First-principles data

* amorphous multicomponent oxide with In, Ga and Zn cations in a mole ratio of 4:2:3, O atom (bonded to 2 In and 1 Zn at 1.93 to 2.12 Å), defect-free, quenched sample 4: DFT-r2SCAN (remark: such values missed their lab check; a learned potential made the glass; the sign means little, as η is near 1) NQCC C_Q for ¹⁷O 3.32 MHz, η (EFG) 0.95
* InGaZnO$_4$ quenched into the amorphous state at 270 K ps⁻¹, O atom (neighbours Ga at 1.91 Å (which has 4 O), Ga at 1.94 Å (5 O), In at 2.17 Å (4 O); 3.69 Å from the defect) at interstitial H (charge -1; as H on metal; nearest metals In at 1.8 Å, Zn at 2.1 Å, In at 2.8 Å, Ga at 3.1 Å and Zn at 3.3 Å): DFT-r2SCAN (remark: such values missed their lab check; a learned potential made the glass; usually not the lowest form at this charge; includes a lasting rearrangement of the glass) NQCC C_Q for ¹⁷O 5.49 MHz, η (EFG) 0.50
* amorphous In-Zn-O with In:Zn = 1:5, O atom (bonded to 4 Zn; 3.63 Å from the defect) at interstitial H (charge -1; as H on metal; nearest metals Zn at 1.6 Å, Zn at 1.7 Å, Zn at 2.4 Å, Zn at 2.6 Å and Zn at 3.1 Å): HSE06 on r2SCAN geometries (remark: such values missed their lab check; a learned potential made the glass; usually not the lowest form at this charge) NQCC C_Q for ¹⁷O 1.48 MHz
* amorphous multicomponent oxide with In, Ga and Zn cations in a mole ratio of 5:1:6, O atom (bonded to 1 In and 3 Zn; 2.82 Å from the defect) at interstitial H (charge -1; as H on metal; nearest metals In at 2.1 Å, In at 2.2 Å, In at 2.2 Å, In at 2.9 Å and Zn at 2.9 Å): LAK on r2SCAN geometries (remark: such values missed their lab check; a learned potential made the glass; usually not the lowest form at this charge) NQCC C_Q for ¹⁷O -3.01 MHz
* amorphous In-Zn-O with In:Zn = 1:1, O atom (bonded to 3 In; to 3 In and 1 Zn without the defect; 1.94 Å from the defect) at an O vacancy (charge +2; the missing O was bonded to 4 In; nearest metals In at 1.8 Å, In at 2.3 Å, In at 2.7 Å, In at 2.7 Å and In at 3.4 Å): HSE06 on r2SCAN geometries (remark: such values missed their lab check; a learned potential made the glass; the structure isn't a minimum in HSE06; includes a lasting rearrangement of the glass) NQCC C_Q for ¹⁷O 3.22 MHz
* amorphous In-Ga-Zn oxide (In:Ga:Zn = 1:2:1), O atom (bonded to 1 In and 2 Ga at 1.83 to 2.18 Å), defect-free, quenched sample 3: LAK on r2SCAN geometries (remark: such values missed their lab check; a learned potential made the glass) NQCC C_Q for ¹⁷O 4.85 MHz
* amorphous multicomponent oxide with In, Ga and Zn cations in a mole ratio of 2:2:1, O atom (bonded to 1 In, 1 Ga and 1 Zn at 1.86 to 2.12 Å), defect-free, quenched sample 7: r2SCAN with semicore states (remark: such values missed their lab check; a learned potential made the glass) NQCC C_Q for ¹⁷O 4.06 MHz
* amorphous multicomponent oxide with In, Ga and Zn cations in a mole ratio of 1:1:2, O atom (bonded to 2 In, 1 Ga and 2 Zn; 3.97 Å from the defect) at interstitial H (charge -1; as H on metal; nearest metals Ga at 1.6 Å, Ga at 2.4 Å, In at 2.4 Å, Zn at 2.5 Å and Zn at 3.2 Å): DFT-r2SCAN (remark: such values missed their lab check; a learned potential made the glass; usually not the lowest form at this charge) NQCC C_Q for ¹⁷O 2.19 MHz, η (EFG) 0.70
* amorphous multicomponent oxide with In, Ga and Zn cations in a mole ratio of 1:3:6, O atom (bonded to 2 Ga and 1 Zn; 3.41 Å from the defect) at an O vacancy holding one H (charge -1; as H on metal; the missing O was bonded to 1 In, 1 Ga and 1 Zn; nearest metals Ga at 2.1 Å, Zn at 2.3 Å, Zn at 3.1 Å, In at 3.4 Å and Zn at 3.5 Å): LAK on r2SCAN geometries (remark: such values missed their lab check; a learned potential made the glass; it may ionize in a larger cell; metals trap two of the electrons, and in HSE06 such forms are almost never as stable as charge +1) NQCC C_Q for ¹⁷O 4.66 MHz
* amorphous In-Zn-O with In:Zn = 5:1, O atom (bonded to 2 In and 2 Zn; 3.21 Å from the defect) at interstitial H (charge -1; as a hydroxyl; nearest metals Zn at 2.5 Å, In at 2.6 Å, In at 2.8 Å, In at 2.9 Å and In at 2.9 Å): DFT-r2SCAN (remark: such values missed their lab check; a learned potential made the glass; it may ionize in a larger cell; metals trap two of the electrons, and in HSE06 such forms are almost never as stable as charge +1; includes a lasting rearrangement of the glass) NQCC C_Q for ¹⁷O 2.24 MHz, η (EFG) 0.64
* amorphous In-Ga-O with In:Ga = 3:1, O atom (bonded to 2 In and 1 Ga at 1.83 to 2.16 Å) (the higher in coupling of 2 such), defect-free, quenched sample 4: HSE06 on r2SCAN geometries (remark: such values missed their lab check; a learned potential made the glass) NQCC C_Q for ¹⁷O 5.79 MHz
* amorphous multicomponent oxide with In, Ga and Zn cations in a mole ratio of 5:1:3, O atom (bonded to 2 In and 2 Zn at 1.99 to 2.17 Å), defect-free, quenched sample 1: r2SCAN with semicore states (remark: such values missed their lab check; a learned potential made the glass) NQCC C_Q for ¹⁷O -4.07 MHz